{"compound": "(001)-oriented NaCr3O8 surface", "space_group": "C2/m, monoclinic", "system": "a half layer of Na termination above O", "method": "r2SCAN+U", "atom-projected moment m of the Cr atoms closest to the surface [μB]": 0.06}
{"compound": "Ca2V2O7", "space_group": "C2/m, monoclinic", "system": "lithium replacing calcium (Li_Ca), at the allowed chemical potentials that minimize its formation energy", "method": "r2SCAN with HSE06 band edges", "ΔEf(q = +1) with the Fermi energy at the VBM [eV]": 3.04, "ΔEf(q = 0) with the Fermi energy at the VBM [eV]": 2.37, "ΔEf(q = -1) with the Fermi energy at the VBM [eV]": 3.43}
{"compound": "BaP4Te2", "space_group": "Pnma, orthorhombic", "system": "tellurium vacancy (V_Te), Wyckoff position 4c at (0.44, 0.25, 0.44)", "method": "r2SCAN+rVV10 with HSE06 band edges", "spectral width of the emission at T = 300 K (h⁺ capture, initial q = -2) [eV]": 0.38}
{"compound": "(001)-oriented V2Ru3Zn surface", "space_group": "P4/mmm, tetragonal", "system": "Ru termination above V and, on the other side, Zn termination above Ru", "method": "r2SCAN", "average surface energy [J m⁻²]": 2.07, "directionally averaged mean tensile surface stress f [N/m]": 1.9}
{"compound": "(010)-oriented Ba2RuOF6 surface", "space_group": "Cc, monoclinic", "system": "F termination above F and Ba, from the bulk band edges", "method": "HSE06", "electron affinity χ [eV]": 5.55}
{"compound": "rock-salt LaAs", "space_group": "Fm-3m", "system": "(100) surface, ending in LaAs over LaAs", "method": "r2SCAN+rVV10", "Δz of surface La (positive away from the slab center) [angstrom]": -0.08, "Δz of surface As (positive away from the slab center) [angstrom]": -0.03}
{"compound": "(100)-oriented SrCu(SeO3)2 surface", "space_group": "C2/c, monoclinic", "system": "O termination above Se, from the bulk band edges", "method": "HSE06", "IP [eV]": 7.28}
{"compound": "Ge", "system": "substitutional indium (In_Ge), at the allowed chemical potentials that minimize its formation energy", "method": "r2SCAN with HSE06 band edges", "ΔEf(q = 0) with the Fermi energy at the VBM [eV]": 0.80, "ΔEf(q = -1) with the Fermi energy at the VBM [eV]": 0.86}
{"compound": "Cd2ZnTe2Se", "space_group": "Cmc21", "system": "Zn vacancy", "method": "HSE06", "remark": "further charges may be stable", "trap level Et − Ev (0/2−) [eV]": 0.68, "trap depth Ec − Et (0/2−) [eV]": 1.07}
{"compound": "CaMg2Bi2", "space_group": "P-3m1", "system": "interstitial Bi", "method": "r2SCAN+rVV10 with HSE06 band edges", "remark": "further charges may be stable", "N_unpaired (q = +3)": 0.00, "N_unpaired (q = +2)": 1, "N_unpaired (q = +1)": 0.00, "N_unpaired (q = -1)": 0.00}
{"compound": "Ga4SiO8", "space_group": "C2/m, monoclinic", "system": "chlorine replacing oxygen (Cl_O), 4i site at (0.35, 0, 0.54), under the growth conditions most favorable for the defect", "method": "r2SCAN with HSE06 band edges", "ΔEf(q = +1) with the Fermi energy at the VBM [eV]": -1.12, "ΔEf(q = 0) with the Fermi energy at the VBM [eV]": 2.53, "ΔEf(q = -1) with the Fermi energy at the VBM [eV]": 6.62}
{"compound": "Na2PdO2", "space_group": "Immm", "system": "Pd vacancy", "method": "r2SCAN with HSE06 band edges", "remark": "further charges may be stable", "zero-phonon line for hole capture in charge state -2 [eV]": 2.12, "lattice reorganization energy λ (h⁺ capture, initial q = -2) [eV]": 0.37, "average phonon energy for hole capture in charge state -2 [meV]": 57, "Huang–Rhys factor (lower bound) for hole capture in the -2 charge state": 6.5, "classical NMP hole-capture barrier (initial charge state -2) [eV]": 2.11, "peak photon energy emitted if hole capture by the -2 charge state is radiative [eV]": 1.76}